Calculated properties

H3O⁺-assisted Si–O bond cleavage by HF in the low-k organosilicate cluster model Si(OSiH3)(CH3)2-OSiH3 in aqueous solution (3 further explicit waters, etchant at 1 mol/L, its parts already together, direct path with no adduct) was studied in ωB97M-V/C-PCM//B3LYP-D4 (remark: this method missed its lab check; the change with temperature is unreliable), where its common logarithm of the transition-state theory (TST) rate per bond per second with 1 molar pre-associated etchant at 80 °C equals -1.7. Al(CH3)2ClI* → Al(CH3)2I* + Cl* on the Al-terminated Al3Ti(110) surface was studied in optB88-vdW//rev-vdW-DF2 (remark: the same calculation in rev-vdW-DF2 missed its lab check; a lower path, on which other bonds change too, may exist), where its intrinsic activation energy of the surface step, from the adsorbed reactant equals 0.75 eV. Within HSE06, amorphous indium gallium tin oxide with In:Ga:Sn = 1:1:1 (remark: a learned potential made the glass; not checked against measurements) is found to have a conduction band minimum (CBM) composition, In part of 18 %, a conduction band minimum (CBM) composition, Ga part of 10 %, a conduction band minimum (CBM) composition, Sn part of 18 % and a conduction band minimum (CBM) composition, O part of 54 %. Ba-doped m-ZrO2 (P21/c), 6.25 cat% Ba, with 3.12% compensating O vacancies (stress-free, one quasi-random Zr30Ba2O62 cell) was studied in r2SCAN (remark: not checked against measurements), where its average high-frequency dielectric constant ε_∞ equals 4.81. gaseous SeO2 (name: selenium dioxide) was studied in PBE0-D3(BJ)//ωB97X-D3(BJ) (remark: not checked against measurements), where its adiabatic IE equals 11.52 eV, its electron affinity at the fixed neutral geometry equals 1.72 eV and its vertical photodetachment energy of the anion equals 2.16 eV. Within r2SCAN, an O atom (bonded to 1 In, 1 Ga and 1 Zn; to 2 In, 1 Ga and 1 Zn without the defect; 2.65 Å from the defect) at interstitial H (charge +1; as a hydroxyl; nearest metals Zn at 2.5 Å, Zn at 2.6 Å, Zn at 2.6 Å, In at 2.7 Å and In at 3.2 Å) in low-density a-InGaZnO4 model with ρ = 5.24 g·cm⁻³ (remark: not checked against measurements; a learned potential made the glass; includes a lasting rearrangement of the glass; without the cell's charged background, about 0.2 eV higher per unit of positive charge; with the core hole its sign may differ) is found to have an O 1s binding energy shift in the initial-state approximation, relative to the O mean in the pristine film of -0.43 eV and an initial-state O 1s core-level binding energy shift relative to the same atom in the defect-free structure of 0.07 eV. Within transition-state theory on optB88-vdW//r²SCAN+rVV10, acetic acid adsorbed on amorphous MoO3, OH coverage 4.1 nm⁻² (native MoOx model) (1.46 nm² cell, gas at 10 Pa) (remark: not checked against measurements; one patch of a glass that a learned potential made) is found to have a log10 of the equilibrium site occupancy (fraction of sites) by the intact molecule at 250 °C, neglecting reactions of -2.9. Within CCSD(T)//ωB97X-D3(BJ), the gas-phase dissociation SnCl2(OH) → SnCl2 + OH (remark: not checked against measurements) is found to have a BDE(0 K) of 1.84 eV. Within HISS + transition-state theory with r²SCAN prefactors, an O vacancy in amorphous In-Ga-Zn oxide (In:Ga:Zn = 1:1:2) (162-atom sample no. 5) (remark: a learned potential made the glass; not checked against measurements) is found to have a log10 of the effective defect diffusivity in cm²/s at 100 °C, Fermi level at the conduction band minimum, including trapping at charge 0 of -32.4, a log10 of the effective defect diffusivity in cm²/s at 200 °C, Fermi level at the conduction band minimum, including trapping at charge 0 of -25.4, a log10 of the effective defect diffusivity in cm²/s at 300 °C, Fermi level at the conduction band minimum, including trapping at charge 0 of -20.9 and a log10 of the effective defect diffusivity in cm²/s at 400 °C, Fermi level at the conduction band minimum, including trapping at charge 0 of -17.7. Within transition-state theory on PBE0-D3(BJ), the gas-phase reaction Pb(NMe2)4 → PbH(NMe2)3 + MeN=CH2 (remark: not checked against measurements) is found to have a base-10 logarithm of the high-pressure limiting rate constant (in s⁻¹) at 200 °C of 1.3, a base-10 logarithm of the high-pressure limiting rate constant (in s⁻¹) at 300 °C of 3.7 and a base-10 logarithm of the high-pressure limiting rate constant (in s⁻¹) at 400 °C of 5.4. Ru replacing Al at the Σ5 (310) symmetric tilt boundary about [001] in the θ phase CuAl2 (substituting for Al 1.5 Å from the boundary plane, one solute atom per 0.91 nm²) was studied in r2SCAN (remark: not checked against measurements), where its segregation energy relative to a substitutional site in bulk CuAl2 (negative = favorable segregation) equals -0.33 eV. Within r2SCAN, the recoil ejection of Al from the surface of bare α-Al2O3(0001) (kick along the outward normal to the Al atom, which has 3 Al-O bonds to the surface and is outermost, 1.37 nm² cell at 0 K) (remark: not checked against measurements) is found to have an unrelaxed binding energy of Al (cost of removal as a neutral atom, all atoms fixed) of 14.37 eV. Within CCSD(T)//ωB97X-D3(BJ), gaseous Zn(MeCp) (name: (methylcyclopentadienyl)zinc) (remark: not checked against measurements) is found to have a vertical ionisation energy (VIE) of 7.75 eV, an adiabatic IE of 7.37 eV, an electron affinity at the fixed neutral geometry of 1.25 eV, an adiabatic electron affinity (rearranged anion) of 1.70 eV and a VDE of the anion after isomerisation of 2.78 eV. The reaction C4H12NSi* + H2 → C4H13NSi + H* at a full inhibitor layer of bis(dimethylamino)dimethylsilane (bound by SiMe2(NMe2)2 + H* → SiC4H12N* + C2H7N; 2.1 per nm²) on amorphous SiO2 with 4.1 OH per nm² (1.45 nm² cell, gas at 10 Pa) was studied in transition-state theory on HSE06-D3(BJ)//r²SCAN+rVV10 (remark: r2SCAN+rVV10 missed its lab check on layers' densities and losses; one patch of a glass that a learned potential made; the loss may only thin the layer; the slab has a lower form), where its log10 of net reaction events per site per second at 150 °C, disregarding competing reactions equals -27.7, its log10 of net reaction events per site per second at 250 °C, disregarding competing reactions equals -21.9, its log10 of net reaction events per site per second at 350 °C, disregarding competing reactions equals -17.9 and its log10 of net reaction events per site per second at 450 °C, disregarding competing reactions equals -15.0. The reaction Si-H* + SiMe3(NMe2) → Si-SiMe3* + HNMe2 (SiMe3(NMe2) = (dimethylamino)trimethylsilane) on Si(100)(2×1) saturated with one OH/H pair per dimer (all OH on one side of the row) (1.18 nm² cell, gas at 10 Pa) was studied in transition-state theory on rev-vdW-DF2//r²SCAN+rVV10 (remark: this method missed its lab check on sticking probabilities; with estimated vibrations), where its log10 of the forward rate constant from the adsorbed state (s⁻¹) at 250 °C equals -3.6. Within PBE0-D3(BJ)/SMD//B3LYP-D4, the aqueous cleavage of the Si-O bond of Si(CH2Cl)(OH)2-OSiH3 (a cluster model of a low-k film or a silane's monolayer) by water (3 further explicit waters, in pure water, associative path) (remark: this method missed its lab check; in ωB97M-V/SMD it lies below a neighboring minimum, so is no barrier from that side) is found to have a Gibbs free energy of the first transition state (Si-O bond formation and 2 H transfers) relative to the separated reactants at 25 °C of 80.9 kJ mol⁻¹, a Gibbs free energy of the second transition state (H transfer) relative to the separated reactants at 25 °C of 77.7 kJ mol⁻¹ and a free energy of the third transition state (Si-O bond breaking) with respect to the isolated reactants at 25 °C of 81.3 kJ mol⁻¹.